r²SCAN+rVV10 gives a single Co atom adsorbed at the B step edge (triangular microfacet) of Cu(111) (remark: this method missed its lab check on metal adatoms) an adsorption energy at the step's foot, from the free atom (negative if bound) of -3.899 eV.
RPBE gives a lone Cu adatom at a square-microfaceted A step on Ru(0001) (remark: the same calculation in r2SCAN+rVV10 missed its lab check on metal adatoms) an adsorption energy at the step's foot, from the free atom (negative if bound) of -3.392 eV.
r²SCAN+rVV10 gives one adsorbed Mo atom at a step along the close-packed direction of Mo(110) with an alternating Mo–Mg edge (remark: this method missed its lab check on metal adatoms; the adatom is metastable, as it's lower once it enters or rearranges the surface; the slab's magnetism may be an artefact; the added element's arrangement is assumed) an adsorption energy at the step's foot, from the free atom (negative if bound) of -5.475 eV.